1. rhombohedral Ge3Si4C3 in R3m, under 6 GPa pressure: DFT (PBEsol) cell volume per atom 14.0 Å³ per atom